compound	space group	case	method	remark	result
[Ni(NH3)(H2O)5]³⁺ complex in water	-	octahedral, spin multiplicity 2	B3LYP-D4/C-PCM with 12 explicit outer waters	-	⟨r(Ni–NH₃)⟩ 1.904 Å; mean nickel–oxygen distance for inner-sphere water ligands 2.001 Å; number of H-bonds donated to outer-shell waters 12; n_HB accepted from outer-shell waters 1
(0001)-oriented β-Si3N4 covered by NH2 and NH species at respective areal densities of 6.0 and 6.0 per nm²	-	etch step (*N)2(*NH)SiF + HF(g) + MeOH(g) → (*N)2SiF2···*NH2 + CH3OH(g) (HF adding across the Si-N back bond (to *NH), with MeOH as the proton's relay), 1.50 nm² supercell	HSE06-D3(BJ)//r2SCAN+rVV10	-	computed E_gap (thin slab, incl. surface states, before reaction) 4.30 eV; energy of the highest occupied state of the initial slab, referenced to vacuum -5.05 eV; lowest unoccupied orbital energy of the initial slab on the absolute vacuum scale -0.74 eV; computed E_LUMO − E_HOMO of the reacted thin slab (surface states counted, any gas product removed) 4.29 eV; vacuum-aligned highest occupied level of the product slab, free of gaseous products -5.09 eV; lowest unoccupied energy level of the slab relative to vacuum after the reaction step and removal of any gaseous product -0.80 eV
2H-AlN	-	point defect Al_i, overall spin moment 0 μB when the defect charge is +1, 1 μB when it is 0	DD-r2SCAN	such values missed their lab check	reorganisation energy λ for q = +1, starting at the q = 0 equilibrium geometry 1.06 eV; S (q = +1, from the q = 0 geometry) 27; effective phonon energy at charge +1, +1/0 configuration coordinate 34 meV; reorganisation energy λ for q = 0, starting at the q = +1 equilibrium geometry 1.03 eV; S (q = 0, from the q = +1 geometry) 23; effective phonon energy at charge 0, +1/0 configuration coordinate 39 meV
Aurivillius-phase SrBi2Ta2O9	Cmc21	Au on Bi's site	r2SCAN with HSE06 band edges	spin-orbit coupling matters here, and is left out; less sure for a partly filled d or f shell; the carriers may be the host's own; a charge may not be stable; the host's gap is unsure	(0/3+) level relative to the valence band maximum 0.88 eV; (0/3+) level's depth below the conduction band minimum 2.88 eV
zinc-blende GaP	F-43m	Cd on Ga's site next to interstitial H, charge -1, spin 1/2, about C3v symmetry, nucleus: Cd with 4 P at 2.50 to 2.68 Å, part of the defect, 4.18 Å from the atom with the most spin	hybrid DFT (HSE06)	this charge is never the stable one	integrated spin magnetization in the atom's Voronoi volume 0.168 electrons; s contribution to the site's PAW-sphere spin magnetisation 0.047 electrons; p-orbital spin population in the atom's PAW sphere 0.058 electrons
Ge(111) terminated with one H per outermost Ge atom	-	etch step (*Ge)3Ge(CH3) + HF(g) → (*Ge)2GeF(CH3) + *GeH (HF breaking the Ge-Ge back bond), surface unit cell of 1.25 nm²	r2SCAN+rVV10	-	r(Ge-F) at the TS, bond formed 2.06 Å; r(Ge-H) at the TS, bond formed 1.79 Å; fluorine-hydrogen distance in the transition-state geometry, for the bond that breaks 1.10 Å; Ge-Ge distance at the transition state, a bond that the reaction breaks 3.26 Å; ν_imag of the transition state (lower bound) 409 1/cm
the gas-phase ligand exchange SiH3N(CH3)2 + In(CH3)3 → SiH2(CH3)(N(CH3)2) + InH(CH3)2	-	-	PBE0-D3(BJ)//ωB97X-D3(BJ)	not checked against measurements	activation enthalpy at 298 K relative to the separated reactants on the singlet surface 72.8 kJ mol⁻¹
gas-phase dissociation PdCpH → PdH + Cp	-	-	B2GP-PLYP-D3(BJ)//ωB97X-D3(BJ)	not checked against measurements	dissociation energy at 0 K 2.30 eV
CHNH_ads → CNH_ads + H_ads on aluminum-terminated Ni2Al3(10-11)	-	-	harmonic transition-state theory on r2SCAN+rVV10//rev-vdW-DF2	the same calculation in rev-vdW-DF2 missed its lab check on barriers	log10 of the rate constant of the forward reaction in s⁻¹ at 200 °C -7.7; log10 of the rate constant of the forward reaction in s⁻¹ at 300 °C -4.0; log10 of the rate constant of the forward reaction in s⁻¹ at 400 °C -1.3; log10(k_rev/s⁻¹) at 300 °C, per site at unit coverages 1.8
(NH2 + H)/Si(100)-(2×1) (one pair per dimer, all NH2 on one side of the row)	-	F atom (in F4S, which has no bond to the surface; bonded to S; one of 2 alike) of reacted SF6 (split into F4S (with no bond to the surface) and 2 × F (on Si)), adsorption density 0.85 nm⁻²	PBEsol ΔSCF on r2SCAN+rVV10 geometries	its lab check passed, but had no case like this; other products may be lower; less sure, as electrons probably drifted into a level that the hole pulls down	F 1s core-level binding energy (CLBE, from the surface's pre-adsorption vacuum level, aligned to one measured peak) 692.22 eV
hydroxylated (1-102) surface of α-Al2O3 with OH coverages of 4.1 nm⁻² (terminal) and 4.1 nm⁻² (bridging)	-	surface Al atom (bonded to 5 O, and to S of the adsorbate; 1.6 Å below the adsorbate-free surface's top heavy atom) beside reacted H2S (split into SH (on Al) and H (on O)), adsorption density 0.82 nm⁻²	r2SCAN ΔSCF on r2SCAN+rVV10 geometries	its lab check passed, but had no case like this; its calibration, in a metal, may not carry over; other products may be lower	Al 2p3/2 core-level binding energy (CLBE, from the surface's pre-adsorption vacuum level, aligned to one measured peak) 79.18 eV
CH3C(CH2)CH2 on the Al/Cu-terminated η2-CuAl(001) surface, with a the longest and b the shortest cell axis	-	-	RPBE//rev-vdW-DF2	the same calculation in rev-vdW-DF2 missed its lab check	formation energy (reference species: CH4(g), H2(g)) 3.55 eV
gaseous Cu(hfac)2	-	name: bis(hexafluoroacetylacetonato)copper	ωB97M-V//ωB97X-D3(BJ)	not checked against measurements	IE_v 9.99 eV; AEA 2.96 eV; anion VDE 4.07 eV
wurtzite GaN	P63mc, no. 186	In_Ga–V_N, charge +2, spin 1/2, about Cs symmetry, nucleus: N with 3 Ga at 1.92 to 1.95 Å and 1 In at 2.11 Å, 2.11 Å from the atom with the most spin	DD-PBE0 on HSE06 geometries	-	¹⁴N isotropic hyperfine coupling constant 4.70 MHz; nitrogen-14 anisotropic hyperfine parameter (A∥ − a)/2 2.68 MHz; ¹⁴N nuclear quadrupole coupling constant 0.73 MHz; integrated spin magnetization in the atom's Voronoi volume 0.050 electrons
zincite (OZn)	-	Mg_Zn–V_O, overall spin moment 1 μB when the defect charge is +1, 0 μB when it is 0	hybrid DFT (HSE06)	one charge is never the lowest (negative U); the pair isn't bound at some charges; such barriers missed their lab check, and real ones can be far lower	classical electron capture barrier at charge +1 from the configuration coordinate diagram 0.00 eV; Marcus barrier height for electron trapping at the defect with charge +1 0.00 eV; Marcus barrier for hole capture in charge state 0 0.04 eV
antipolar Pbca Hf0.5Zr0.5O2 (001) slab in vacuum (6 cation layers)	-	2 NH-for-O substitution(s) per 53 Å² surface cell on each side, layer-by-layer Hf/Zr ordering, indices of the 10.0 × 5.2 × 5.1 Å bulk cell	r2SCAN on r2SCAN+rVV10 geometries	not checked against measurements	surface energy γ (mean of both faces, relative to the crystal and free NH3 and H2O at 0 K) 2.58 J/m^2; E_rel w.r.t. bulk monoclinic P21/c, NH3(g) and H2O(g) at 0 K 744.5 meV per cation; bulk energy of the parent phase with respect to monoclinic P21/c bulk 41.3 meV per cation
Nd-substituted polar orthorhombic HfO2 with Nd on 6.25% of cation sites and 1.56% of the O sites vacant to compensate it	-	epitaxial constraint: polar phase (001), biaxial strain -2%, orientation of lowest energy for this phase, 1 SQS, Hf30Nd2O63	DFT (r2SCAN)	not checked against measurements	shortest lattice parameter of the pseudocubic cell 4.953 Å; intermediate-length cell edge in the pseudocubic setting 5.169 Å; largest of the three pseudocubic cell lengths 5.295 Å
zinc blende Ge0.5Si0.5	F-43m, no. 216	point defect O_Ge, charge state -1, 1 unpaired e⁻, O relaxed off-site like an interstitial next to a vacancy, ordered model, free-carrier scattering excluded	PBEsol (partly with r2SCAN force constants) + T-matrix and Boltzmann transport	the same calculation in r2SCAN missed its lab check on dopants that give free carriers; leaves out scattering by the defect's spin or reorientation; from a small supercell, whose images affect the defect strongly; the real, disordered material conducts heat much less well; rough, as an atom is too loosely held to be harmonic; the force constants are rough	lattice heat conductivity for 1 × 10¹⁷ defects per cubic centimetre at room temperature 107 W/m-K; lattice thermal conductivity at room temperature for a defect concentration of 1 × 10¹⁸ cm⁻³ 96.9 W/m-K; lattice thermal conductivity at room temperature for a defect concentration of 1 × 10¹⁹ cm⁻³ 64.7 W/m-K; lattice thermal conductivity at room temperature for a defect concentration of 1 × 10²⁰ cm⁻³ 26.8 W/m-K
a regular As-As bond with added H near the interface of Al2O3 on As-terminated GaAs(001)	-	1.0 Å into the GaAs from interface 1, the upper As-terminated (001) face of GaAs against Al2O3	DFT (r2SCAN)	one site in one model; not checked against measurements	passivation energy ΔE_pass w.r.t. molecular H2 at E_F − E_VBM = E_g/2 in GaAs (< 0 if exothermic) 0.22 eV
C	Fd-3m, no. 227	S_C–V_C, charge -1, spin 1/2, about D3d symmetry, nucleus: C with 4 C at 1.54 to 1.55 Å, 5.67 Å from the atom with the most spin, mean of 6 alike	PBEsol on HSE06 geometries	-	¹³C Fermi contact term a 6.07 MHz; dipolar ¹³C hyperfine coupling constant T (A∥ = a_iso + 2T) 0.51 MHz; integrated spin magnetization in the atom's Voronoi volume 0.004 electrons
vitreous ZnSnO3	-	reaction Zn-O + H2O → Zn-OH + H-O of one molecule with one Zn-O bond, at the bond site of the lowest-energy saddle point identified	rev-vdW-DF2 on r2SCAN+rVV10 geometries	barely checked against measurements; a learned potential made the glass; probably about 0.2 eV too low, to judge by coupled cluster on molecules; the search is unsure in glasses with a metal	barrier to reaction from the molecule's energetically most favourable state beside the bond 0.48 eV
wurtzite Al0.67Sc0.33N(0001) film sandwiched between two Pt(111) electrodes under short-circuit boundary conditions	-	8 cation planes thick, ordered alloy with zigzag chains of the rarer cation, fcc Pt strained to fit the film, abrupt single-domain model, with Hf in place of all the outermost cations at its top interface, polarized toward the top interface, at the interface that the polarization points away from	r2SCAN+rVV10	not checked against measurements	interfacial Al–Pt contact density (Al in the film, Pt in the electrode) 21.7 per nm²; shortest Al(film)–Pt(electrode) distance 3.00 Å; mean contact distance d(Al_film–Pt_electrode) 3.04 Å
the aqueous cleavage of the Si-O bond of Si(OH)3-OSO2OH (a cluster model of SiO2 in sulfuric acid) by H3PO4 with H3O⁺	-	3 further explicit waters, etchant at 1 mol/L, its parts already together, associative path	LC-ωPBE-D3(BJ)/SMD//B3LYP-D4	this method missed its lab check	relative free energy of the product complex (PC) at 25 °C, with the sum of the isolated reactants set to zero -13.2 kJ mol⁻¹
gas-phase dissociative ionization e⁻ + VCl3(SMe) → VCl3 + SMe⁺ (rearranged) + 2 e⁻	-	-	PBE0-D3(BJ)//ωB97X-D3(BJ)	not checked against measurements	reaction threshold energy from thermochemistry at 0 K 10.24 eV
O out-diffusion at the Mo/Si-terminated tetragonal MoSi2(110) surface	-	weakest-bound O_ads of 3 per cell (5.6 atoms nm⁻²), starting 2.15–4.3 Å below the surface and ending in the first 2.15 Å below it, both at minimum-energy sites, coadsorbates staying on the surface	r2SCAN+rVV10 on rescaled rev-vdW-DF2 geometries	not checked against measurements	ZPE-uncorrected overall barrier 0.82 eV
dissociation of adsorbed SiBrCH3 into adsorbed CH3 and SiBr on Si/Ti-terminated C54-TiSi2(131) (axis setting a < b < c)	-	-	harmonic transition-state theory on rev-vdW-DF2	this method missed its lab check on barriers; the saddle has no imaginary mode on a rigid slab; the barrier may be too low, as DFT didn't follow the whole path	log10 of the rate constant of the forward reaction in s⁻¹ at 200 °C -0.4; log10 of the rate constant of the forward reaction in s⁻¹ at 300 °C 1.9; log10 of the rate constant of the forward reaction in s⁻¹ at 400 °C 3.5; log10(k_rev/s⁻¹) at 300 °C, per site at unit coverages 6.6
Ag	Fm-3m, no. 225	1/2⟨110⟩ edge dislocation with an F interstitial, dislocation with b = 1/2⟨110⟩ lying along ⟨112⟩ in the (111) slip plane, defect–image distance 9.9 Å along the line	DFT (PBEsol)	the same calculation in r2SCAN missed its lab check	dislocation binding energy E_b (E_b > 0 means attraction) 0.77 eV
the reaction CH3CO* → CH3C* + O* on Rh(100)	-	-	r2SCAN+rVV10//rev-vdW-DF2	the same calculation in rev-vdW-DF2 missed its lab check	E_TS − E_IS, with the adsorbed reactant as initial state 1.02 eV
amorphous Ga-Zn-O with Ga:Zn = 1:5	-	O atom (neighbours Ga at 1.80 Å (which has 3 O), Ga at 1.86 Å (4 O), Zn at 1.99 Å (4 O); 2.76 Å from the defect) at an O vacancy (charge +2; the missing O was bonded to 2 Ga and 1 Zn; nearest metals Ga at 2.1 Å, Zn at 2.6 Å, Zn at 3.0 Å, Ga at 3.3 Å and Zn at 3.4 Å)	r2SCAN ΔSCF	not checked against measurements; a learned potential made the glass; without the cell's charged background, about 0.2 eV higher per unit of positive charge	O 1s core-level shift (CLS) from the mean O binding energy in the pristine film 0.87 eV
W	Im-3m, no. 229	hafnium atoms randomly occupying tungsten lattice sites, defect-to-lattice-site ratio 3.0:100	DFT (PBEsol)	-	rms displacement u_rms of atoms from their lattice sites 0.02 Å; maximum principal strain of any cell against the equal-volume ideal crystal, uncertainty up to 2 percentage points 0.1 %
third transition state in the aqueous cleavage of the Si-N bond of Si(OH)3-NHSi(NH2)3 (a cluster model of silicon nitride) by HF with H3O⁺	-	3 further explicit waters, etchant at 1 mol/L, its parts already together, associative path; at this point: Si-N breaks	ωB97M-V/SMD//B3LYP-D4	-	Si-N WBO (bond to leaving group) 0.23; charge of the central Si in Knizia's intrinsic atomic orbital scheme 1.93 e; IAO charge on the leaving N -0.98 e
zinc blende AsGa	F-43m, no. 216	point defect Te_As, charge +1, atom: As with 4 Ga at 2.43 to 2.46 Å, 4.1 Å from the defect	PBEsol ΔSCF on r2SCAN geometries	such values missed their lab check; one k-point can split like atoms by about 0.3 eV	As 3d XPS chemical shift relative to the defect-free host 0.26 eV